At the r2SCAN-D4/SMD//B3LYP-D4 with 12 explicit outer waters level, the aqueous equilibrium [TiO(H2O)5]²⁺ + H4SiO4 ⇌ [Ti(H3SiO4)(OH)(H2O)4]²⁺ + H2O (ligand, in any protonation state: silicate) (remark: not checked against measurements, and ωB97M-V/SMD's mean absolute error on binding constants is 1.8 log units) shows a log K value for the reaction at 25 °C of 3.4.
According to ωB97M-V//ωB97X-D3(BJ), gaseous [CuH]2 (name: copper monohydride dimer) has an energy change of the cation on relaxation from the neutral geometry (with rearrangement) of -0.45 eV and an energy change of the anion on relaxation from the neutral geometry of -0.06 eV.